Computed values

formula	space group	method	electron effective mass m* [m_e]
HfOS	P2_13, No. 198	DFT-r2SCAN	1.30
ErF6Tm	Fm-3m, No. 225	DFT-r2SCAN	0.64